Task: estimate the optB86b-vdW result for AbA BcB CaC AbA BcB CaC AbA BcB-stacked 8-layer MoSe<sub>2</sub> (site order: bottom to top, uppercase = anion) (remark: not checked against measurements).
Answer: site-averaged electrostatic potential difference φ_8 − φ_7 (layers indexed bottom to top) -60.2 mV

Task: estimate the HSE06 on r²SCAN+rVV10 geometries result for an 8-layer stack of BN in Ab Bc Ca Ab Bc Ca Ab Bc stacking (site order: bottom to top, uppercase = anion) (remark: not checked against measurements).
Answer: site-averaged electrostatic potential difference φ_8 − φ_7 (layers indexed bottom to top) 92.1 mV

Q: What does optB86b-vdW give for an 8-layer stack of H-MoTe2 in AbA BcB CaC AbA BcB CaC AbA BcB stacking (sites lettered from the bottom, anions in capitals) (remark: not checked against measurements)?
A: The site-averaged electrostatic potential difference φ_8 − φ_7 (layers indexed bottom to top) is -63.2 mV.

Q: What does HSE06 on r²SCAN+rVV10 geometries give for AbA BcB CaC AbA BcB CaC AbA BcB-stacked 8-layer WSe<sub>2</sub> (site order: bottom to top, uppercase = anion) (remark: not checked against measurements)?
A: The site-averaged electrostatic potential difference φ_8 − φ_7 (layers indexed bottom to top) is -51.9 mV.